(111)-oriented silicon passivated with one hydrogen atom on each topmost atom, ordered monolayer of the alkene C9H10 (Si-H* + R-CH=CH2 → Si-CH2CH2R*, R = benzyl)
functional: r²SCAN+rVV10 on rev-vdW-DF2 geometries
remark: not checked against measurements; a small difference, which magnifies errors
differential reaction energy per molecule from 3.13 to 3.91 molecules/nm² (negative = favorable): -2.0 eV
differential reaction energy per molecule from 3.91 to 5.21 molecules/nm² (negative = favorable): -0.3 eV

pristine Au(111), ordered monolayer of the carboxylic acid C11H5F17O2 (R-COOH → RCOO* + ½ H2, R = 1H,1H,2H,2H-perfluorodecyl)
functional: optB88-vdW on rev-vdW-DF2 geometries
remark: not checked against measurements; without the herringbone reconstruction; a small difference, which magnifies errors
differential reaction energy per molecule from 2.29 to 2.75 molecules/nm² (negative = favorable): -0.8 eV
differential reaction energy per molecule from 2.75 to 3.43 molecules/nm² (negative = favorable): -1.4 eV

pristine Pd(111), ordered monolayer of the phosphonic acid C12H27O3P (R-PO(OH)2 → RPO3H* + ½ H2, R = dodecyl)
functional: optB88-vdW on rev-vdW-DF2 geometries
remark: not checked against measurements; r2SCAN+rVV10's magnetism here may be an artefact; a small difference, which magnifies errors; at one density or more, without spin, though the layer may be magnetic
differential reaction energy per molecule from 3.81 to 4.36 molecules/nm² (negative = favorable): -1.6 eV
differential reaction energy per molecule from 4.36 to 5.09 molecules/nm² (negative = favorable): -1.6 eV

pristine TiC(100), ordered monolayer of the thiol C6H6S (R-SH → RS* + ½ H2, R = phenyl)
functional: BEEF-vdW on rev-vdW-DF2 geometries
remark: not checked against measurements; a small difference, which magnifies errors
differential reaction energy per molecule from 3.06 to 3.57 molecules/nm² (negative = favorable): -0.3 eV
differential reaction energy per molecule from 3.57 to 4.29 molecules/nm² (negative = favorable): 0.4 eV

pristine (0001) surface of hexagonal La₂O₃, ordered monolayer of the thiol C18H38S (R-SH → RS* + H*, R = octadecyl, H* on a surface anion)
functional: optB88-vdW on rev-vdW-DF2 geometries
remark: not checked against measurements; a small difference, which magnifies errors; at one density or more, includes a rearrangement of the surface
differential reaction energy per molecule from 2.99 to 3.74 molecules/nm² (negative = favorable): -4.3 eV
differential reaction energy per molecule from 3.74 to 4.99 molecules/nm² (negative = favorable): -0.2 eV

bare Mo(110), ordered monolayer of the amine C6H7N (R-NH2 → RNH2*, R = phenyl)
functional: rev-vdW-DF2
remark: not checked against measurements; a small difference, which magnifies errors; at one density or more, a ring has leant over, and binds through its carbons
differential reaction energy per molecule from 3.58 to 4.09 molecules/nm² (negative = favorable): 0.3 eV

bare monoclinic ZrO2(001), ordered monolayer of the sulfonic acid C18H38O3S (R-SO3H → RSO3* + H*, R = octadecyl, H* on a surface anion)
functional: BEEF-vdW on rev-vdW-DF2 geometries
remark: not checked against measurements; the surface may rebuild to a lower form; a small difference, which magnifies errors; at one density or more, includes a rearrangement of the surface
differential reaction energy per molecule from 2.48 to 3.73 molecules/nm² (negative = favorable): -2.8 eV

pristine TiN(100), ordered monolayer of the phosphonic acid C12H24F3O3P (R-PO(OH)2 → RPO3H* + ½ H2, R = 12,12,12-trifluorododecyl)
functional: r²SCAN+rVV10 on rev-vdW-DF2 geometries
remark: not checked against measurements; a small difference, which magnifies errors
differential reaction energy per molecule from 3.20 to 3.74 molecules/nm² (negative = favorable): -4.4 eV
differential reaction energy per molecule from 3.74 to 4.48 molecules/nm² (negative = favorable): -4.8 eV

bare (1-102) surface of α-Al₂O₃, ordered monolayer of the sulfonic acid C12H26O3S (R-SO3H → RSO3* + H*, R = dodecyl, H* on a surface anion)
functional: BEEF-vdW on rev-vdW-DF2 geometries
remark: not checked against measurements; a small difference, which magnifies errors
differential reaction energy per molecule from 2.74 to 4.11 molecules/nm² (negative = favorable): -3.7 eV

bare Cu(100), ordered monolayer of the thiol C6H5F9S (R-SH → RS* + ½ H2, R = 1H,1H,2H,2H-perfluorohexyl)
functional: optB88-vdW on rev-vdW-DF2 geometries
remark: not checked against measurements; without the metal adatoms that real thiolates bind; a small difference, which magnifies errors
differential reaction energy per molecule from 2.25 to 2.63 molecules/nm² (negative = favorable): -1.8 eV
differential reaction energy per molecule from 2.63 to 3.16 molecules/nm² (negative = favorable): -2.0 eV

pristine AlN(10-10), ordered monolayer of the carboxylic acid C12H22O2 (R-COOH → RCOO* + H*, R = undec-10-enyl, H* on a surface anion)
functional: BEEF-vdW on rev-vdW-DF2 geometries
remark: not checked against measurements; a small difference, which magnifies errors
differential reaction energy per molecule from 2.59 to 3.24 molecules/nm² (negative = favorable): -5.7 eV
differential reaction energy per molecule from 3.24 to 4.32 molecules/nm² (negative = favorable): -3.2 eV

pristine Ni(111), ordered monolayer of the sulfonic acid C8H18O3S (R-SO3H → RSO3* + ½ H2, R = octyl)
functional: optB88-vdW on rev-vdW-DF2 geometries
remark: not checked against measurements; a small difference, which magnifies errors
differential reaction energy per molecule from 3.21 to 3.85 molecules/nm² (negative = favorable): -1.8 eV
differential reaction energy per molecule from 3.85 to 4.81 molecules/nm² (negative = favorable): -2.4 eV

pristine GaN(10-10), ordered monolayer of the carboxylic acid C19H38O2 (R-COOH → RCOO* + H*, R = octadecyl, H* on a surface anion)
functional: r²SCAN+rVV10 on rev-vdW-DF2 geometries
remark: not checked against measurements; a small difference, which magnifies errors
differential reaction energy per molecule from 2.43 to 3.04 molecules/nm² (negative = favorable): -5.3 eV
differential reaction energy per molecule from 3.04 to 4.06 molecules/nm² (negative = favorable): -3.8 eV

pristine Co(0001), ordered monolayer of the alcohol C12H26O (R-OH → RO* + ½ H2, R = dodecyl)
functional: optB88-vdW on rev-vdW-DF2 geometries
remark: not checked against measurements; a small difference, which magnifies errors
differential reaction energy per molecule from 3.81 to 4.76 molecules/nm² (negative = favorable): -2.4 eV
differential reaction energy per molecule from 4.76 to 5.44 molecules/nm² (negative = favorable): -1.1 eV

adsorbate-free rutile-type SnO₂(110), ordered monolayer of the carboxylic acid C7H5F9O2 (R-COOH → RCOO* + H*, R = 1H,1H,2H,2H-perfluorohexyl, H* on a surface anion)
functional: r²SCAN+rVV10 on rev-vdW-DF2 geometries
remark: not checked against measurements; sensitive to the slab's thickness; a small difference, which magnifies errors
differential reaction energy per molecule from 1.86 to 2.33 molecules/nm² (negative = favorable): -3.2 eV
differential reaction energy per molecule from 2.33 to 3.11 molecules/nm² (negative = favorable): -2.2 eV

pristine Rh(111), ordered monolayer of the phosphonic acid C11H25O4P (R-PO(OH)2 → RPO3H* + ½ H2, R = 11-hydroxyundecyl)
functional: r²SCAN+rVV10 on rev-vdW-DF2 geometries
remark: not checked against measurements; a small difference, which magnifies errors
differential reaction energy per molecule from 3.22 to 4.02 molecules/nm² (negative = favorable): -3.1 eV
differential reaction energy per molecule from 4.02 to 4.60 molecules/nm² (negative = favorable): -2.4 eV